{"compound": "low-density a-InGaZnO4 model with ρ = 4.75 g·cm⁻³", "system": "Zn atom (with a share of the trapped electrons; neighbours O at 1.92, 1.95 and 1.99 Å; nearest metal In at 2.68 Å; 1.59 Å from the defect) at an O vacancy (charge 0; the missing O was bonded to 1 In and 3 Zn; nearest metals Zn at 1.6 Å, In at 1.6 Å, Zn at 2.3 Å, Zn at 3.0 Å and Zn at 3.1 Å)", "method": "r²SCAN ΔSCF", "remark": "not checked against measurements; a learned potential made the glass; includes a lasting rearrangement of the glass", "Zn 2p core-level binding energy shift relative to the Zn average in the defect-free film [eV]": -0.34}
{"compound": "α-cristobalite SiO2(101) surface with 4.9 single silanol groups per nm²", "system": "C atom (in C5H13OSi; bonded to 3 H and C; one of 2 alike) of the adsorbed product of the step O-SiMe2(NMe2)* + iPrOH → O-SiMe2(OiPr)* + HNMe2 (earlier: SiMe2(NMe2)2 binds at O-H and loses NMe2 as HNMe2), at a coverage of 0.61/nm²", "method": "PBEsol ΔSCF on r²SCAN+rVV10 geometries", "remark": "its lab check passed, but had no case like this; the product may have lower forms", "C 1s binding energy (referenced to the vacuum level of the adsorbate-free surface, calibrated to one measured line) [eV]": 290.49}